DFT results

Formula & Case & Theory & Remark & Energy relative to the wurtzite phase [meV per formula unit] \\
\hline
AlN:Mg,Sn (8.33 and 8.33 cat%, respectively), layered hexagonal structure with the layers fixed flat & stress-free, one quasi-random Al40Mg4Sn4N48 cell & HSE06 on r²SCAN+rVV10 geometries & not checked against measurements & 216.3 \\
zinc-blende-type ZnO alloyed with Ga, with cation-site fractions of 8.33% Ga and 4.17% compensating vacancies & stress-free, one quasi-random Zn42Ga4O48 cell & r²SCAN+rVV10 & not checked against measurements & 21.8 \\
zinc-blende-type ZnO alloyed with Al, with cation-site fractions of 12.5% Al and 6.25% compensating vacancies & stress-free, one quasi-random Zn39Al6O48 cell & r2SCAN & not checked against measurements & 23.6 \\
zinc-blende-type Zn$_{0.67}$Mg$_{0.33}$O alloyed with In, with cation-site fractions of 12.5% In and 6.25% compensating vacancies & stress-free, one quasi-random Zn23Mg16In6O48 cell & HSE06 on r²SCAN+rVV10 geometries & not checked against measurements & 44.5 \\
AlN:Sr,Sn (12.5 and 12.5 cat%, respectively), layered hexagonal structure with the layers fixed flat & stress-free, one quasi-random Al36Sr6Sn6N48 cell & r²SCAN+rVV10 & not checked against measurements & 276.0 \\
sphalerite-structure Zn$_{0.67}$Mg$_{0.33}$O:Sr (16.7 at.% of cations) & stress-free, one quasi-random Zn24Mg16Sr8O48 cell & LDA & not checked against measurements & 31.8 \\
ZnO in the NaCl (B1) structure containing 8.33% sodium and 8.33% scandium on the metal sites & stress-free, one quasi-random Zn40Na4Sc4O48 cell & HSE06 on r²SCAN+rVV10 geometries & the same calculation in r2SCAN+rVV10 missed its lab check & 131.4 \\
zinc blende AlN co-doped with 4.17% B and 4.17% Lu on the cation sites & stress-free, one quasi-random Al44B2Lu2N48 cell & PBEsol & not checked against measurements & 50.3 \\
zinc blende AlN co-doped with 8.33% Ga and 8.33% Lu on the cation sites & stress-free, one quasi-random Al40Ga4Lu4N48 cell & r²SCAN+rVV10 & not checked against measurements & 51.5 \\
zinc blende AlN:P with P on 4.17% of anion sites & stress-free, Al48P2N46 cell & LDA & not checked against measurements & 50.5 \\
B3 (zinc blende) Al$_{0.75}$Sc$_{0.25}$N substitutionally doped with 2.08 cation% Be and 2.08 anion% O & stress-free, one quasi-random Al35Sc12BeN47O cell & HSE06 on r²SCAN+rVV10 geometries & not checked against measurements & 104.9 \\
rock salt ZnO with Li on 16.7% of the cation sites and Al on 16.7% of the cation sites & stress-free, one quasi-random Zn32Li8Al8O48 cell & r2SCAN & the same calculation in r2SCAN+rVV10 missed its lab check & 76.1 \\